Simulation summary

ScPt<sub>2</sub>Al [Pmmm, no. 47]; r2SCAN; formation energy -1.2 eV atom⁻¹
Fe4B6O12S [Cm]; r2SCAN+U; principal component of the electric field gradient at the sulfur site -0.63 ×10²¹ V/m²; EFG asymmetry (S) 0.85; magnitude of e²qQ/h at the S site 1.06 MHz; highest pure quadrupole resonance frequency of sulfur 0.594 MHz
Fr<sub>3</sub>NaCl<sub>4</sub> [Amm2, no. 38]; r2SCAN+rVV10; energy spacing of the two uppermost valence bands 0.00 eV
PdPtBi6 [R-3]; r2SCAN+rVV10; Drude plasma energy ħΩ_p 4.92 eV; RMS Fermi velocity 7.00 ×10⁵ m/s; resistivity–mean free path product (ρλ) 15.4 ×10⁻¹⁶ Ω m²; lowest plasma frequency ω<sub>p</sub> 4.61 eV; Drude plasma energy (maximum over directions) 5.07 eV; product of resistivity and electron mean free path along the most favourable axis 14.6 ×10⁻¹⁶ Ω m²
Y<sub>3</sub>Ni<sub>7</sub>Pd<sub>2</sub> [R-3m, no. 166]; r2SCAN; density of states at the Fermi energy 0.83 per eV per atom
WPd<sub>6</sub>Au [P4/mmm, no. 123]; r2SCAN; R at λ = 450 nm 65 %; R at λ = 550 nm 66 %; R at λ = 633 nm 69 %; R at λ = 650 nm 69 %
YbCd<sub>2</sub>Sb<sub>2</sub> [P-3m1, no. 164]; HSE06; calculated smallest direct band-gap energy E<sub>g</sub>,dir 0.71 eV; calculated band gap including spin-orbit coupling 0.22 eV; calculated E<sub>g</sub>^dir (with SOC) 0.49 eV
Ca<sub>2</sub>In<sub>2</sub>Bi<sub>3</sub> [C2/m, no. 12]; r2SCAN+rVV10; CIELAB lightness L* 78; CIELAB a* -3; CIE b* -4; CIELAB chroma 5
ZrRhGa [P-62m, no. 189]; r2SCAN; interband ε<sub>2</sub> at 0.5 eV 69; interband ε<sub>2</sub> at 0.75 eV 35; interband ε<sub>2</sub> at 1 eV 26; interband ε<sub>2</sub> at 1.25 eV 16; interband ε<sub>2</sub> at 1.5 eV 12; interband ε<sub>2</sub> at 2 eV 22
Zr<sub>6</sub>AlSb<sub>2</sub> [P-62m, no. 189]; r2SCAN; unscreened Drude ħω_p 2.00 eV; unscreened plasma energy (minimum over polarisation directions) 1.39 eV; lowest plasmon frequency 16.54 eV; −ε′/ε″ (633 nm) 0.23; solar absorptance α<sub>s</sub> (opaque) 46 %; VLT (10 nm film) 30 %
Ba3Au2In7 [R-3m]; r2SCAN; formation energy -0.6 eV atom⁻¹
CsNaSbCl6 [P312]; r2SCAN+rVV10; energy above the convex hull 96 meV atom⁻¹; cohesive energy 2.93 eV atom⁻¹; calculated density 2.62 g/cm3; E<sub>form</sub> (SOC) -1.524 eV atom⁻¹
LiSrMnCl6 [C2]; r2SCAN+U+rVV10; CBM effective mass 4.90 m₀
Ba<sub>5</sub>Ag [C2/m, no. 12]; r2SCAN; C46 -2.1 GPa
ZrNb<sub>2</sub>V<sub>9</sub> [R-3m, no. 166]; r2SCAN; interband ε<sub>2</sub> at 3 eV 22; interband ε<sub>2</sub> at 5 eV 10
Er(IO<sub>3</sub>)<sub>3</sub>·2H<sub>2</sub>O [P-1, no. 2]; r2SCAN+rVV10; C44 26.3 GPa; C55 18.3 GPa; C66 23.3 GPa; C14 3.1 GPa; C15 -3.6 GPa; C16 -5.6 GPa